amorphous indium gallium zinc oxide with an atomic ratio of In:Ga:Zn = 2:1:3, O atom (bonded to 2 In and 1 Zn; 3.29 Å from the defect) at an O vacancy holding two H (charge +2; as one H on metal and a hydroxyl; the missing O was bonded to 4 In; nearest metals In at 2.2 Å, In at 2.2 Å, In at 2.5 Å, Zn at 3.0 Å and In at 3.1 Å) by LAK on r2SCAN geometries (remark: such values missed their lab check; a learned potential made the glass; includes a lasting rearrangement of the glass) => quadrupole coupling C_Q of ¹⁷O 4.31 MHz
formation of RuH(PF₃)₄ and NH₃ from RuH₂(PF₃)₄ and NH₂ via gas-phase abstraction by r2SCAN-D4//ωB97X-D3(BJ) (remark: the same calculation in ωB97M-V missed its lab check on transition metals' reaction enthalpies) => reaction enthalpy at 298 K -117.1 kJ/mol
reaction Ni(CH2CHCH2)(Cp)* → Ni(cyclo[CCHCHCHCH])(CH2CHCH2)* + H* on Ni-terminated δ-Ni2Si(100) (axes b < a < c) precovered with 13.4 Si per nm², 1.05 nm² cell by RPBE//rev-vdW-DF2 (remark: the surface itself rearranges; DFT didn't follow the whole path) => activation barrier from the adsorbed reactant 1.25 eV, energy of the transition state relative to the gas-phase reactant 0.28 eV
W₂C [P3̄1m, #162], yttrium diffusion by exchange with a vacancy, on W's site, paired with a vacancy of W by PBEsol on r2SCAN geometries (remark: not checked against measurements) => solute-vacancy binding energy (positive if they attract) 0.36 eV
the reaction Hf(MeCp)2(NH2)* → Hf(MeCp)2(NH)* + H* on Hf/N-terminated HfN(100) by harmonic transition-state theory on rev-vdW-DF2 (remark: this method missed its lab check on barriers) => log10 of the forward rate constant in s⁻¹ (200 °C) 1.1, log10 of the forward rate constant in s⁻¹ (300 °C) 3.2, log10 of the forward rate constant in s⁻¹ (400 °C) 4.7
C [Fd-3m], W on C's site, charge -1, 1 unpaired electron, no free-carrier scattering, 1e20 defects/cm³ by PBEsol (partly with r2SCAN force constants) + T-matrix and Boltzmann transport (remark: the same calculation in r2SCAN missed its lab check on dopants that give free carriers; leaves out scattering by the defect's spin or reorientation; rough, as its electronic state depends on the k-points; rough, as its distortion may be an artifact of one k-point; the force constants are rough; sensitive to a small gap between the defect's levels) => mean phonon-defect scattering rate (4 THz) 1000 ns⁻¹, mean phonon-defect scattering rate (6 THz) 100 ns⁻¹, mean phonon-defect scattering rate (8 THz) 56 ns⁻¹, mean phonon-defect scattering rate (12 THz) 120 ns⁻¹, mean phonon-defect scattering rate (16 THz) 200 ns⁻¹, mean phonon-defect scattering rate (24 THz) 130 ns⁻¹
the reaction SiH4* → SiH3* + H* on Mo(110) precovered with 2.7 N(CH3)2 per nm², 1.12 nm² cell by harmonic transition-state theory on RPBE//rev-vdW-DF2 (remark: an adsorbed state may be short-lived; it may split as it lands) => log10 of the forward rate constant in s⁻¹ (200 °C) 12.8, log10 of the forward rate constant in s⁻¹ (300 °C) 12.8, log10 of the forward rate constant in s⁻¹ (400 °C) 12.8
amorphous indium gallium zinc oxide with an atomic ratio of In:Ga:Zn = 1:3:6, O atom (bonded to 1 In, 2 Ga and 1 Zn; 3.54 Å from the defect) at interstitial H (charge -1; as H on metal; nearest metals Zn at 1.6 Å, Zn at 1.8 Å, Ga at 2.5 Å, Zn at 3.1 Å and In at 3.2 Å) by LAK on r2SCAN geometries (remark: such values missed their lab check; a learned potential made the glass; usually not the lowest form at this charge) => quadrupole coupling C_Q of ¹⁷O -1.38 MHz
tetragonal Hf₀.₅Zr₀.₅O₂ (P42/nmc), clamped to the polar phase's (101) plane at -2% biaxial strain, in its own lowest orientation, one quasi-random Hf16Zr16O64 cell by PBEsol (remark: the same calculation in r2SCAN+rVV10 missed its lab check) => energy relative to the polar Pca21 film 49.4 meV per formula unit
reaction Ti(CH3)Cl3* → Ti(CH2)Cl3* + H* on Al-terminated γ-TiAl(110) precovered with 6.6 C2H5 per nm², 1.37 nm² cell by rev-vdW-DF2 (remark: this method missed its lab check on clean surfaces' barriers; the surface itself rearranges; an adsorbed state may be short-lived; the layer rearranges into a higher form than its reference, and a lower one may exist; may include a further rebuilding of the surface) => activation barrier from the adsorbed reactant 2.75 eV
Pca2₁ ZrO₂ with 6.25% Ce on the cation sites, (111) film at +1% biaxial strain, one quasi-random Zr30Ce2O64 cell, uniform polarization reversal through the tetragonal structure by LDA (remark: the same calculation in r2SCAN+rVV10 missed its lab check; real films switch at far lower fields) => intrinsic coercive field from the path's steepest slope (forward) 7.6 MV/cm, intrinsic coercive field from the path's steepest slope (backward) 7.4 MV/cm
diffusion of the pair of substitutional Sb and a vacancy on Si sites in bulk tetragonal WSi2 by r²SCAN (remark: this method missed its lab check) => migration barrier 1.06 eV
bare β-Mo₂N(001), ordered monolayer of the thiol C8H18S (R-SH → RS* + ½ H2, R = octyl), 5.54 molecules per nm², 1 per cell by rev-vdW-DF2 (remark: this kind of calculation missed its lab check; r2SCAN+rVV10's magnetism here may be an artefact; such changes were mostly too negative) => change in work function on coating -1.38 eV
GaN, iridium at the gallium position, in its lowest form at each charge by HSE06 (remark: not checked against measurements) => relaxation volume (charge +1, Fermi level at the valence band top) 3.9 Å³, relaxation volume (charge +1, Fermi level at the conduction band bottom) 10.0 Å³, slope of the formation energy with tensile biaxial strain in the (001) plane (charge +1, Fermi level at the valence band top) -150 meV/%, slope of the formation energy with tensile strain under uniaxial stress along [100] (charge +1, Fermi level at the valence band top, minimum over orientations) -72 meV/%, slope of the formation energy with tensile strain under uniaxial stress along [100] (charge +1, Fermi level at the valence band top, maximum over orientations) -9 meV/%
SiO2 on Si0.75Ge0.25(001) strained to Si, Ge atom (bonded to 1 H at 1.67 Å, 2 Si at 2.37 Å and 1 Ge at 2.41 Å; bonded to the added H; 5.9 Å into the Si0.75Ge0.25 from the interface) at interstitial H (charge +1; 6.8 Å into the Si0.75Ge0.25 from the interface) in a stack by HSE06 ΔSCF (remark: atoms' shifts narrowly missed their lab check; one small model of the interface; the alloy is an ordered stand-in) => core-level Ge 2p binding-energy shift (relative to the same atom without the defect) 1.06 eV
amorphous phase of Al₂SiO₅, reaction Si-O + HCl → Si-Cl + H-O of one molecule with one Si-O bond, mean over 2 typical bonds by PBE0-D3(BJ) on r2SCAN+rVV10 geometries (remark: barely checked against measurements; a learned potential made the glass; probably about 0.2 eV too low, to judge by coupled cluster on molecules; the search is unsure in glasses with a metal; many such bonds gave no path; the molecule may have easier ways to react; at some sites it includes the molecule's move from another atom, where it may react more easily) => activation barrier (from the molecule's lowest state beside the bond) 2.12 eV
amorphous oxide of In and Zn in the atomic ratio 1:1, Zn atom (bonded to 5 O at 1.96 to 2.20 Å), defect-free, quenched sample 5 by r²SCAN (remark: such values missed their lab check; a learned potential made the glass) => quadrupole coupling C_Q of ⁶⁷Zn -15.2 MHz, field-gradient asymmetry η 0.10
polar orthorhombic (Pca21) ZrO2 with S on 3.12% of the anion sites, stress-free, Zr32O62S2 cell, uniform polarization reversal with the polar and spacer layers swapping roles by r2SCAN+rVV10 (remark: not checked against measurements) => switching barrier 77.5 meV per formula unit, energy of the reversed state relative to the start, with the dopants left in place 38.6 meV per formula unit, spontaneous polarization (half the charge switched along c) 54.8 μC/cm²
Si, antimony–arsenic complex (Sb_Si–As_Si), net spin 1 μB at charge +1 and 0 μB at charge 0 by r²SCAN (remark: it has rearranged away from the named sites; the pair isn't bound at some charges; from an extrapolated curve; such values missed their lab check) => relaxation energy (charge 0, from the geometry of charge +1) 0.17 eV
bare monoclinic HfO2(-111), one impact of a neutral 35 eV Ar atom, incident along the normal, aimed at a point 0.1 Å from the highest Hf atom, on a line that passes 1.69 Å from O at the top and 0.10 Å from Hf 0.9 Å below the top, slab at 0 K, depths below the host's highest atom, negative above it by r2SCAN molecular dynamics (remark: the total energy wasn't well conserved; one trajectory, not a mean) => gain in potential energy (at 560.4 fs) 5.82 eV
breaking of the silicon–germanium bond of Si(GeH₃)₂(OH)-GeH₃, a cluster mimicking SiGe, by the F⁻ anion with the NH₄⁺ cation in water, 3 further explicit waters, etchant at 1 mol/L, its parts already together, associative path by r2SCAN-D4/SMD//B3LYP-D4 (remark: this method missed its lab check) => Gibbs energy of the reactant complex relative to the separated reactants (25 °C) 13.1 kJ/mol, Gibbs energy of the first intermediate relative to the separated reactants (adduct, 25 °C) 30.9 kJ/mol, Gibbs energy of the second transition state relative to the separated reactants (Si-Ge breaks, 25 °C) 47.8 kJ/mol, Gibbs energy of the second intermediate relative to the separated reactants (with the bond broken and a new group on the center, 25 °C) 36.2 kJ/mol, Gibbs energy of the third transition state relative to the separated reactants (H transfer, 25 °C) 29.0 kJ/mol, Gibbs energy of the product complex relative to the separated reactants (25 °C) -48.6 kJ/mol
single V atom adsorbed on monolayer hexagonal BN by rev-vdW-DF2 (remark: the same calculation in r2SCAN+rVV10 missed its lab check on barriers) => hopping diffusion barrier in the easiest direction 0.257 eV
amorphous Si₃N₄ with 4.3 × 10¹⁴ F/cm² and 4.3 × 10¹⁴ NH/cm², etch step (*N)2SiF2 + F2(g) → (*N)SiF3 + *NF (F2 breaking the Si-N back bond; once the site has reacted with 1 HF), at the Si that starts bonded to F at 1.58, F at 1.58, N at 1.72 and N at 1.74 Å, whose 1.74 Å bond breaks, 1.16 nm² cell by RPBE//r2SCAN+rVV10 (remark: not checked against measurements; its edge-sharing tetrahedra may be unusually reactive; one patch of a glass that a learned potential made; one site of one small amorphous model; the surface is metastable, as it has a lower form) => reaction energy (from the separated reactants to the product) -3.24 eV
amorphous SiO₂ surface with 4.1 OH groups per square nanometer, reaction O-H* + O-SiMe(OMe)2* → (O)2SiMe(OMe)* + MeOH (later ligand exchange; following O-H* + SiMe(OMe)3 → O-SiMe(OMe)2* + MeOH; the grafted Si is bonded to one O of the surface), 1.45 nm² cell by transition-state theory on r2SCAN+rVV10 (remark: this method missed its lab check on barriers; one patch of a glass that a learned potential made) => log10 of the rate constant of crossing the barrier in s⁻¹ (100 °C) -2.5, log10 of the rate constant of crossing the barrier in s⁻¹ (200 °C) 0.4, log10 of the rate constant of crossing the barrier in s⁻¹ (300 °C) 2.3, log10 of the rate constant of crossing the barrier in s⁻¹ (400 °C) 3.7